Calculated properties

1. aniline adsorbed on α-cristobalite SiO2(101) with 4.9 F per nm², coverage 0.61 per nm², intact: r2SCAN+rVV10 (remark: not checked against measurements) E_ad (negative values indicate attraction to the surface) -0.49 eV
2. I2 adsorbed at the Al-terminated γ-TiAl(110) surface: optB88-vdW//rev-vdW-DF2 (remark: the same calculation in rev-vdW-DF2 missed its lab check) adsorption energy, with more negative values meaning stronger binding -1.34 eV, E_f (vs. HI(g), H2(g)) -1.38 eV
3. POF3 adsorbed on Ir(111): optB88-vdW//rev-vdW-DF2 (remark: the same calculation in rev-vdW-DF2 missed its lab check) adsorption energy, with more negative values meaning stronger binding -0.43 eV, reaction energy of formation from gaseous H2O, PH3, HF and H2 -2.34 eV
4. SiH4 adsorbed on Si-terminated tetragonal MoSi2(112) precovered with 4.0 N(CH3)2 per nm², periodic surface cell of 1.24 square nanometres: rev-vdW-DF2 (remark: this method missed its lab check on clean surfaces) adsorption energy, with more negative values meaning stronger binding -0.24 eV, change in adsorbate binding energy from the clean surface (positive = weakened, negative = strengthened) -0.01 eV
5. Al(CH3)2Cl on the Al-terminated CuAl2(001) slab (θ phase, initial N adatom density 10.9 per nm²), periodic surface cell of 1.46 square nanometres: r2SCAN+rVV10//rev-vdW-DF2 (remark: the same calculation in rev-vdW-DF2 missed its lab check on clean surfaces; the surface itself rearranges; may include a further rebuilding of the surface) adsorption energy, with more negative values meaning stronger binding -2.47 eV
6. Ru(EtCp)2 adsorbed on Ru(0001) precovered with 5.0 H per nm², periodic surface cell of 1.59 square nanometres: optB88-vdW//rev-vdW-DF2 (remark: the same calculation in rev-vdW-DF2 missed its lab check on clean surfaces; the search may have missed a lower arrangement of the layer) adsorption energy, with more negative values meaning stronger binding -1.45 eV, change in adsorbate binding energy from the clean surface (positive = weakened, negative = strengthened) 0.01 eV
7. RuCp2 adsorbed on bare α-MoO3(010), non-dissociative adsorption, θ = 0.77 nm⁻²: rev-vdW-DF2//r2SCAN+rVV10 (remark: not checked against measurements; the gap nearly closes, so it's sensitive to the cell and method) E_ad (negative values indicate attraction to the surface) -0.77 eV
8. H2Se adsorbed on hydroxylated monoclinic HfO2(-111), with 2.3 terminal OH and 2.3 bridging OH per nm², coverage 0.76 per nm², intact: r2SCAN+rVV10 (remark: not checked against measurements; at best metastable, as a reacted form is lower in r2SCAN+rVV10) E_ad (negative values indicate attraction to the surface) -0.74 eV
9. hexafluoroacetylacetone (enol) adsorbed on bare Ni(111), non-dissociative adsorption, θ = 1.20 nm⁻²: r2SCAN+rVV10 (remark: this method missed its lab check) E_ad (negative values indicate attraction to the surface) -2.06 eV
10. acetic acid adsorbed on amorphous Al2O3 with 7.2 OH per nm², non-dissociative adsorption, θ = 0.90 nm⁻²: rev-vdW-DF2//r2SCAN+rVV10 (remark: not checked against measurements; one small patch, and a learned potential made the glass; the surface is metastable, as it has a lower form) E_ad (negative values indicate attraction to the surface) -1.28 eV
11. cyclo[C(CH2CH3)CH2CH2CHCHCH] adsorbed on Mo(321): optB88-vdW//rev-vdW-DF2 (remark: the same calculation in rev-vdW-DF2 missed its lab check) adsorption energy, with more negative values meaning stronger binding -2.84 eV, E_f (vs. CH4(g), H2(g)) 4.74 eV
12. CF2 adsorbed on a free monolayer of MoS2, with one top S in 16 missing, coverage 0.72 per nm², intact: r2SCAN+rVV10 (remark: not checked against measurements) E_ad (negative values indicate attraction to the surface) -1.79 eV
13. atomic I adsorbed on Si-terminated NbSi2(10-12): optB88-vdW//rev-vdW-DF2 (remark: the same calculation in rev-vdW-DF2 missed its lab check) adsorption energy, with more negative values meaning stronger binding -2.77 eV, E_f (vs. HI(g), H2(g)) -1.69 eV
14. H2 adsorbed on Pt(111): rev-vdW-DF2 (remark: this method missed its lab check) adsorption energy, with more negative values meaning stronger binding -0.06 eV
15. GaEt3 adsorbed on 4H-SiC(0001), with one OH on each top Si atom, non-dissociative adsorption, θ = 1.02 nm⁻²: r2SCAN+rVV10 (remark: not checked against measurements; an idealized termination) E_ad (negative values indicate attraction to the surface) -0.75 eV
16. MgCp2 adsorbed on bare Rh(111), non-dissociative adsorption, θ = 1.01 nm⁻²: r2SCAN+rVV10 (remark: this method missed its lab check; partly dissociated, with a bond stretched by over 18%; at best metastable, as a reacted form is lower in r2SCAN+rVV10) E_ad (negative values indicate attraction to the surface) -2.68 eV
17. O2 adsorbed on hydroxylated wurtzite ZnO(10-10), with 3.0 terminal OH, 3.0 bridging OH and 3.0 H2O per nm², coverage 0.75 per nm², intact: ωB97M-V//r2SCAN+rVV10 (remark: not checked against measurements) E_ad (negative values indicate attraction to the surface) -0.16 eV
18. SiHF3(ads) on Ti5Si3(0001) with Si/Ti termination: r2SCAN+rVV10//rev-vdW-DF2 (remark: the same calculation in rev-vdW-DF2 missed its lab check; run without spin, with rev-vdW-DF2's change with spin added; the program warned about an electronic state) adsorption energy, with more negative values meaning stronger binding -2.10 eV, formation energy w.r.t. HF(g) + SiH4(g) + H2(g) -6.26 eV
19. SiI2 adsorbed at the Ru/Si-terminated (110) face of CsCl-type RuSi: optB88-vdW//rev-vdW-DF2 (remark: the same calculation in rev-vdW-DF2 missed its lab check; some starts fell apart, so it may be short-lived) adsorption energy, with more negative values meaning stronger binding -2.65 eV, formation energy w.r.t. HI(g) + SiH4(g) + H2(g) -2.78 eV
20. Ta(NMe2)5 adsorbed on β-Si3N4(0001) with 6.0 NH2 and 6.0 NH per nm², coverage 0.67 per nm², intact: HSE06-D3//r2SCAN+rVV10 (remark: not checked against measurements) E_ad (negative values indicate attraction to the surface) -0.80 eV
21. Hacac/Cu(111) adsorption system, Hacac: acetylacetone (enol): r2SCAN+rVV10//rev-vdW-DF2 (remark: the same calculation in rev-vdW-DF2 missed its lab check) adsorption energy, with more negative values meaning stronger binding -0.81 eV, formation energy w.r.t. CH4(g) + H2O(g) + H2(g) 5.21 eV
22. COS on hydroxylated monoclinic ZrO2(-111) with 4.5 bridging OH per nm², non-dissociative adsorption, θ = 0.75 nm⁻²: ωB97M-V//r2SCAN+rVV10 (remark: not checked against measurements; a bond of the surface opens) E_ad (negative values indicate attraction to the surface) -1.24 eV
23. CH3CH2I* on W(110): r2SCAN+rVV10//rev-vdW-DF2 (remark: the same calculation in rev-vdW-DF2 missed its lab check) adsorption energy, with more negative values meaning stronger binding -1.56 eV, formation energy w.r.t. CH4(g) + HI(g) + H2(g) -0.17 eV
24. CH4 adsorbed on Si-terminated NiSi2(111): rev-vdW-DF2 (remark: this method missed its lab check) adsorption energy, with more negative values meaning stronger binding -0.12 eV